orthorhombic MoN$_3$W$_2$ (Amm2, No. 38) was studied in GGA-PBEsol, where its DOS within ~0.2 eV of E$_F$ equals 0.531 states/eV per atom. Within PBE+SOC, tetragonal AlC$_2$GaLu$_6$ (P4/mmm, No. 123) (remark: doubtful) is found to have a DOS within ~0.2 eV of E$_F$ of 0.162 states/eV per atom.